DFT results

AlN, Au dopant on an Al site, charge +2, spin 1, about C3v symmetry, nucleus: Al with 4 N at 1.86 to 1.92 Å, 1.92 Å from the atom with the most spin, mean of 3 alike by PBEsol on HSE06 geometries (remark: the isotropic part lacks core polarization) => a_iso(²⁷Al) -4.81 MHz, b(²⁷Al) = (A∥ − A_iso)/2 0.22 MHz
alpha-Al2O3, complex of a N dopant on an O site and a Mg dopant on an Al site, charge +3, spin 1/2, about C1 symmetry, nucleus: Al with 6 O at 1.79 to 2.15 Å, 2.56 Å from the atom with the most spin by PBEsol on HSE06 geometries (remark: the isotropic part lacks core polarization) => a_iso(²⁷Al) 3.00 MHz, b(²⁷Al) = (A∥ − A_iso)/2 1.36 MHz